Calculated properties

compound & symmetry & case & theory & remark & result \\
\hline
B2 ScRu & - & - & DFT (PBEsol) & - & mean density of states in a window of roughly ±0.4 eV centred on E_F 0.915 states/eV per atom \\
TiNb5Co4Ni2 & No. 44 & - & PET-OMat-S (machine-learned potential) & - & E_form -0.16 eV atom⁻¹ \\
Fr4AuCl3 & No. 65 & - & HSE06 hybrid DFT & - & calculated largest energy gap near the Fermi level 3.631 eV; calculated E_gap (HOMO-LUMO) 3.631 eV \\
CaPt4Si2 & No. 136 & - & r2SCAN-L & - & mean density of states in a window of roughly ±0.4 eV centred on E_F 0.431 states/eV per atom \\
SbSe2 & No. 12 & two-dimensional crystal, thickness 1 layer & HSE12 & - & calculated smallest valence-to-conduction band gap at the same k-point 2.586 eV \\
Pd8Si2S(110) surface & No. 12 & t_film = 7.6 Å & TM & doubtful: the cells may differ in a second way, such as a distortion that only some of them made, so their differences needn't come from the stated change & mean density of states in a window of roughly ±0.2 eV centred on E_F 0.485 states/eV per atom \\
Pd6Pt2ZnCd3 & No. 107 & - & DFT (PBEsol) & - & atomic volume 15.4 Å^3/atom \\
TiVO4 & No. 2 & S on the O site (S_{O}) (site 3 of 4), 1 out of 24 & HSE06 hybrid DFT & - & calculated E_gap (HOMO-LUMO) 2.427 eV; net spin magnetisation per cell 6 Bohr magnetons; maximum site-projected spin moment 0.791 Bohr magnetons \\
CsRbInBiI6 & No. 216 & - & DFT-LDA & - & atomic volume 44.8 Å^3/atom \\
Nb2FePd(110) surface & No. 123 & t_film = 7.9 Å & DFT (PBEsol) & - & mean density of states in a window of roughly ±0.2 eV centred on E_F 0.865 states/eV per atom \\
CaHfIr & P4/nmm & (100) surface, 4.5 Å film & vdW-DF-C09 & doubtful & mean density of states in a window of roughly ±0.2 eV centred on E_F 0.767 states/eV per atom \\
delta-Pd2Al3 & No. 164 & Hf on the Al site (HfAl) (6-fold site), 1 out of 27 & DFT (PBEsol) & - & substitutional energy 1.02 eV \\